{"formula": "an O vacancy in amorphous InGaZnO4", "case": "168-atom sample no. 6", "xc": "hybrid DFT (HSE06)", "remark": "a learned potential made the glass; not checked against measurements", "long-range migration barrier from the deepest site (charge +2) [eV]": 1.41}